DFT results

Al₃N₂As (#119), +1.5% (001) biaxial strain, out-of-plane dimension fixed by DFT (LDA) => DOS near E_F (about ±0.2 eV) 0.067 states/eV per atom
YbPt₅ (#8), +1% biaxial strain parallel to (001) by DFT-PBEsol (remark: doubtful: the average over energy may be far from the value at the Fermi level itself, and can even change the other way) => DOS near E_F (about ±0.2 eV) 3.167 states/eV per atom
IrPt₂PdSi₄ (#6), under uniaxial strain of -2.4% in the [001] direction, other dimensions fixed by DFT (LDA) => DOS near E_F (about ±0.2 eV) 0.228 states/eV per atom
ScFeC2 (Amm2), -0.8% biaxial strain in the (001) plane by r2SCAN+SOC => DOS near E_F (about ±0.2 eV) 0.434 states/eV per atom, maximum spin magnetic moment on a single atom 1.548 μB, maximum absolute local orbital moment 0.033 μB